Q: What does DFT-PBEsol give for Al/V co-doped tetragonal HfO2 (P42/nmc) with 3.12% Al and 3.12% V on the cation sites (cell and ions relaxed to zero stress, single Hf30AlVO64 SQS cell) (remark: not checked against measurements; the tetragonal cell is distorted, and is tetragonal only on average)?
A: The calculated band gap (counting any defect levels) is 2.2 eV.

Q: What does LAK on r2SCAN geometries give for an In atom (bonded to 6 O; 2.14 Å from the defect) at an O vacancy (charge 0; the missing O was bonded to 3 In; nearest metals In at 2.1 Å, In at 2.2 Å, In at 2.8 Å, In at 3.6 Å and In at 3.6 Å) in amorphous indium gallium zinc oxide with an atomic ratio of In:Ga:Zn = 10:1:1 (remark: such values missed their lab check, which had only other elements; a learned potential made the glass; it may ionize in a larger cell; includes a lasting rearrangement of the glass)?
A: The quadrupole coupling C_Q of ¹¹⁵In is -255 MHz.